crystal; case; method; remark; result
the reaction MoCl* → Mo* + Cl* on Si-terminated Mo3Si(110); -; harmonic transition-state theory on rev-vdW-DF2; this method missed its lab check on barriers; "log10 of the forward rate constant in s⁻¹ at 200 °C 1.8; log10 of the forward rate constant in s⁻¹ at 300 °C 3.6; log10 of the forward rate constant in s⁻¹ at 400 °C 4.9; log₁₀(k_−1/s⁻¹), reverse step, per site with θ = 1 for each reacting adsorbate, T = 300 °C 12.0"
reaction W(OH)F4* + H* → WF4* + H2O* on the W(110) surface; -; harmonic transition-state theory on RPBE//rev-vdW-DF2; "the saddle is only one stage's, and another may be higher; DFT didn't follow the whole path"; "log10 of the site-normalized forward rate constant in s⁻¹ at unit coverages, 200 °C -5.6; log10 of the site-normalized forward rate constant in s⁻¹ at unit coverages, 300 °C -2.3; log10 of the site-normalized forward rate constant in s⁻¹ at unit coverages, 400 °C 0.0; log₁₀(k_−1/s⁻¹), reverse step, per site with θ = 1 for each reacting adsorbate, T = 300 °C 3.1"
SiCl3N(CH3)2* → N(CH3)2* + SiCl3* on Si-terminated C54-TiSi2(111); -; harmonic transition-state theory on optB88-vdW//rev-vdW-DF2; "the same calculation in rev-vdW-DF2 missed its lab check on barriers; only an estimate, as no saddle converged"; "log10 of the forward rate constant in s⁻¹ at 200 °C -1.6; log10 of the forward rate constant in s⁻¹ at 300 °C 0.7; log10 of the forward rate constant in s⁻¹ at 400 °C 2.4; log₁₀(k_−1/s⁻¹), reverse step, per site with θ = 1 for each reacting adsorbate, T = 300 °C -2.7; log₁₀ of the surface reaction probability per collision from the gas phase at 300 °C -10.4"
reaction cyclo[C(C(C)(CH3))CCC(C)CHCH]* → CH3C(C)C(CC)CHCHCC* on Ru(0001); -; harmonic transition-state theory on optB88-vdW//rev-vdW-DF2; the same calculation in rev-vdW-DF2 missed its lab check on barriers; "log10 of the forward rate constant in s⁻¹ at 200 °C 4.1; log10 of the forward rate constant in s⁻¹ at 300 °C 5.7; log10 of the forward rate constant in s⁻¹ at 400 °C 6.9; decadic logarithm of the backward rate coefficient in s⁻¹ at 300 °C 5.4"
SiHI* → SiH* + I* on the Si-terminated TaSi2(10-12) surface; -; harmonic transition-state theory on RPBE//rev-vdW-DF2; -; "log10 of the forward rate constant in s⁻¹ at 200 °C 6.6; log10 of the forward rate constant in s⁻¹ at 300 °C 7.7; log10 of the forward rate constant in s⁻¹ at 400 °C 8.4"
loss of one O atom from adsorbed CH3C(O)CHC(CH2)O to the Mo(321) surface, leaving CH3CCHC(CH2)O* and O*; -; harmonic transition-state theory on r2SCAN+rVV10//rev-vdW-DF2; the same calculation in rev-vdW-DF2 missed its lab check on barriers; "log10 of the forward rate constant in s⁻¹ at 200 °C 6.2; log10 of the forward rate constant in s⁻¹ at 300 °C 7.4; log10 of the forward rate constant in s⁻¹ at 400 °C 8.2; log₁₀(k_−1/s⁻¹), reverse step, per site with θ = 1 for each reacting adsorbate, T = 300 °C -5.4"
dissociation of adsorbed EtCp into cyclo[C(CHCH3)CHCHCHCH]* and H* on the Ir(111) surface; -; harmonic transition-state theory on r2SCAN+rVV10//rev-vdW-DF2; the same calculation in rev-vdW-DF2 missed its lab check on barriers; "log10 of the forward rate constant in s⁻¹ at 200 °C 10.4; log10 of the forward rate constant in s⁻¹ at 300 °C 10.9; log10 of the forward rate constant in s⁻¹ at 400 °C 11.3; log₁₀(k_−1/s⁻¹), reverse step, per site with θ = 1 for each reacting adsorbate, T = 300 °C 4.2"
surface reaction CH3F_ads → CH3_ads + F_ads on NiAl(110), Al/Ni termination; -; harmonic transition-state theory on r2SCAN+rVV10//rev-vdW-DF2; the same calculation in rev-vdW-DF2 missed its lab check on barriers; "log10 of the forward rate constant in s⁻¹ at 200 °C 5.9; log10 of the forward rate constant in s⁻¹ at 300 °C 7.2; log10 of the forward rate constant in s⁻¹ at 400 °C 8.1; log₁₀(k_−1/s⁻¹), reverse step, per site with θ = 1 for each reacting adsorbate, T = 300 °C -3.4; log₁₀ of the surface reaction probability per collision from the gas phase at 300 °C -5.0"
loss of one F atom from adsorbed SiF2I2 to the Co/Si-terminated CoSi(100) surface, leaving SiFI2* and F*; -; harmonic transition-state theory on RPBE//rev-vdW-DF2; only an estimate, as no saddle converged; "log10 of the forward rate constant in s⁻¹ at 200 °C 3.6; log10 of the forward rate constant in s⁻¹ at 300 °C 5.3; log10 of the forward rate constant in s⁻¹ at 400 °C 6.4; log₁₀(k_−1/s⁻¹), reverse step, per site with θ = 1 for each reacting adsorbate, T = 300 °C -3.2; log₁₀ of the surface reaction probability per collision from the gas phase at 300 °C -10.9"
decomposition of adsorbed CHCHCHCCH to adsorbed CHCHCH and adsorbed CHC on Hf/N-terminated HfN(100); -; harmonic transition-state theory on optB88-vdW//rev-vdW-DF2; "the same calculation in rev-vdW-DF2 missed its lab check on barriers; the program warned about an electronic state"; "log10 of the forward rate constant in s⁻¹ at 200 °C 4.2; log10 of the forward rate constant in s⁻¹ at 300 °C 5.6; log10 of the forward rate constant in s⁻¹ at 400 °C 6.6; log₁₀(k_−1/s⁻¹), reverse step, per site with θ = 1 for each reacting adsorbate, T = 300 °C 8.4"
dissociation of Ti(CH3)2* into Ti(CH2)(CH3)* and H* on the Si-terminated TiSi(210) surface (lattice parameters b < c < a); -; harmonic transition-state theory on r2SCAN+rVV10//rev-vdW-DF2; the same calculation in rev-vdW-DF2 missed its lab check on barriers; "log10 of the forward rate constant in s⁻¹ at 200 °C 2.9; log10 of the forward rate constant in s⁻¹ at 300 °C 4.7; log10 of the forward rate constant in s⁻¹ at 400 °C 6.0; log₁₀(k_−1/s⁻¹), reverse step, per site with θ = 1 for each reacting adsorbate, T = 300 °C 8.0"
the reaction CHC* → C2* + H* on Si-terminated hexagonal MoSi2(10-11); -; harmonic transition-state theory on rev-vdW-DF2; "this method missed its lab check on barriers; the barrier may be too low, as DFT didn't follow the whole path"; "log10 of the forward rate constant in s⁻¹ at 200 °C -3.3; log10 of the forward rate constant in s⁻¹ at 300 °C -0.3; log10 of the forward rate constant in s⁻¹ at 400 °C 1.8; log₁₀(k_−1/s⁻¹), reverse step, per site with θ = 1 for each reacting adsorbate, T = 300 °C 7.3"
H loss from cyclo[C(CH3)CH2CH2CH2CH2]* to the surface, giving cyclo[C(CH3)CH2CH2CH2CH]* + H*, on Rh(111); -; harmonic transition-state theory on rev-vdW-DF2; this method missed its lab check on barriers; "log10 of the forward rate constant in s⁻¹ at 200 °C 10.8; log10 of the forward rate constant in s⁻¹ at 300 °C 11.2; log10 of the forward rate constant in s⁻¹ at 400 °C 11.4; log₁₀(k_−1/s⁻¹), reverse step, per site with θ = 1 for each reacting adsorbate, T = 300 °C 5.7"
CH3CH2C(O)CCHCHC* dissociation into CH3CH2CO* and CCHCHC* on Co(0001); -; harmonic transition-state theory on rev-vdW-DF2; this method missed its lab check on barriers; "log10 of the forward rate constant in s⁻¹ at 200 °C 7.8; log10 of the forward rate constant in s⁻¹ at 300 °C 8.8; log10 of the forward rate constant in s⁻¹ at 400 °C 9.4; log₁₀(k_−1/s⁻¹), reverse step, per site with θ = 1 for each reacting adsorbate, T = 300 °C 9.9"
MoO2(NH)(ad) → MoO(OH)N(ad) step on the Mo/N termination of β-Mo2N(001); -; harmonic transition-state theory on rev-vdW-DF2; this method missed its lab check on barriers; "log10 of the forward rate constant in s⁻¹ at 200 °C -4.7; log10 of the forward rate constant in s⁻¹ at 300 °C -1.6; log10 of the forward rate constant in s⁻¹ at 400 °C 0.5; decadic logarithm of the backward rate coefficient in s⁻¹ at 300 °C 1.1"
loss of one H atom from adsorbed CH3NC(CH3)NC to the Ni(111) surface, leaving CH2NC(CH3)NC* and H*; -; harmonic transition-state theory on RPBE//rev-vdW-DF2; -; "log10 of the forward rate constant in s⁻¹ at 200 °C 3.2; log10 of the forward rate constant in s⁻¹ at 300 °C 4.8; log10 of the forward rate constant in s⁻¹ at 400 °C 5.9; log₁₀(k_−1/s⁻¹), reverse step, per site with θ = 1 for each reacting adsorbate, T = 300 °C 7.1"
the reaction Al(CH3CH(CH3)O)(CH3)* → Al(CH3)* + CH3CH(CH3)O* on Al-terminated γ-TiAl(110); -; harmonic transition-state theory on r2SCAN+rVV10//rev-vdW-DF2; "the same calculation in rev-vdW-DF2 missed its lab check on barriers; the slab's lower magnetic state isn't used"; "log10 of the forward rate constant in s⁻¹ at 200 °C 5.7; log10 of the forward rate constant in s⁻¹ at 300 °C 6.9; log10 of the forward rate constant in s⁻¹ at 400 °C 7.7; log₁₀(k_−1/s⁻¹), reverse step, per site with θ = 1 for each reacting adsorbate, T = 300 °C 8.0"
surface reaction NbBr5(ads) + SiI3(ads) → NbBr4(ads) + SiBrI3(ads) on Si-terminated NbSi2(10-12); -; harmonic transition-state theory on optB88-vdW//rev-vdW-DF2; "the same calculation in rev-vdW-DF2 missed its lab check on barriers; further bonds break past the saddle"; "log10 of the site-normalized forward rate constant in s⁻¹ at unit coverages, 200 °C 2.8; log10 of the site-normalized forward rate constant in s⁻¹ at unit coverages, 300 °C 4.5; log10 of the site-normalized forward rate constant in s⁻¹ at unit coverages, 400 °C 5.7; log₁₀(k_−1/s⁻¹), reverse step, per site with θ = 1 for each reacting adsorbate, T = 300 °C 8.6"
the reaction CH3C(CH2)NCCHN* → CH3C(CH)NCCHN* + H* on Al/Co-terminated CoAl(110); -; harmonic transition-state theory on RPBE//rev-vdW-DF2; -; "log10 of the forward rate constant in s⁻¹ at 200 °C 11.3; log10 of the forward rate constant in s⁻¹ at 300 °C 11.7; log10 of the forward rate constant in s⁻¹ at 400 °C 12.0; log₁₀(k_−1/s⁻¹), reverse step, per site with θ = 1 for each reacting adsorbate, T = 300 °C 6.6"
reaction Hacac* → acac* + H* on Al-terminated RuAl(100); Hacac: acetylacetone (enol), acac: acetylacetonate; harmonic transition-state theory on RPBE//rev-vdW-DF2; -; "log10 of the forward rate constant in s⁻¹ at 200 °C 2.0; log10 of the forward rate constant in s⁻¹ at 300 °C 3.9; log10 of the forward rate constant in s⁻¹ at 400 °C 5.3; log₁₀(k_−1/s⁻¹), reverse step, per site with θ = 1 for each reacting adsorbate, T = 300 °C 1.0; log₁₀ of the surface reaction probability per collision from the gas phase at 300 °C -4.3"
reaction SiH4* → SiH3* + H* on Ni/Si-terminated NiSi(111) precovered with 1.9 (Cp) per nm²; 1.54 nm² cell; harmonic transition-state theory on RPBE//rev-vdW-DF2; the surface itself rearranges; "log10 of the forward rate constant in s⁻¹ at 200 °C 9.2; log10 of the forward rate constant in s⁻¹ at 300 °C 9.4; log10 of the forward rate constant in s⁻¹ at 400 °C 9.5; log₁₀(k_−1/s⁻¹), reverse step, per site with θ = 1 for each reacting adsorbate, T = 300 °C 0.3; log10(reaction probability per collision from the gas) at 300 °C, site blocking by the layer ignored -4.9"
reaction Al(N(CH3)2)Cl* → AlCl* + N(CH3)2* on Al-terminated θ-CuAl2(001); -; harmonic transition-state theory on r2SCAN+rVV10//rev-vdW-DF2; "the same calculation in rev-vdW-DF2 missed its lab check on barriers; the surface itself rearranges"; "log10 of the forward rate constant in s⁻¹ at 200 °C 0.7; log10 of the forward rate constant in s⁻¹ at 300 °C 3.0; log10 of the forward rate constant in s⁻¹ at 400 °C 4.6"
the reaction CHNH* → CNH* + H* on Al/Sc-terminated Al3Sc(111); -; harmonic transition-state theory on RPBE//rev-vdW-DF2; -; "log10 of the forward rate constant in s⁻¹ at 200 °C -2.5; log10 of the forward rate constant in s⁻¹ at 300 °C 0.3; log10 of the forward rate constant in s⁻¹ at 400 °C 2.3; log₁₀(k_−1/s⁻¹), reverse step, per site with θ = 1 for each reacting adsorbate, T = 300 °C 6.3"
the reaction Al(C2H5)Cl2* → AlCl2* + C2H5* on Al-terminated Al3Ta(110); -; harmonic transition-state theory on RPBE//rev-vdW-DF2; the saddle is mainly another motion than the bond's breaking; "log10 of the forward rate constant in s⁻¹ at 200 °C 5.2; log10 of the forward rate constant in s⁻¹ at 300 °C 6.4; log10 of the forward rate constant in s⁻¹ at 400 °C 7.3; log₁₀(k_−1/s⁻¹), reverse step, per site with θ = 1 for each reacting adsorbate, T = 300 °C 9.4; log₁₀ of the surface reaction probability per collision from the gas phase at 300 °C -2.4"